Simulation summary

We ran r²SCAN+rVV10 on Hf2NbZr3GeSi2 in Amm2 (remark: doubtful: it includes the strain energy of another functional's geometry) and found that its formation energy referenced to the P-62m phases of Hf3Zr3GeSi2 and Nb3Zr3GeSi2 is -13.47 meV/atom.